First-principles data

| Formula | Space group | Case | Method | avg. NN distance r<sub>NN</sub> [angstrom] | Slab thickness between the outermost nuclei [angstrom] | Minimum nearest-neighbour distance [angstrom] |
|---|---|---|---|---|---|---|
| tantalum niobium carbide TaNbC<sub>2</sub> | R-3m | (11-20)-oriented surface, 6.3 Å film | LDA | 2.102 | 4.658 | 2.050 |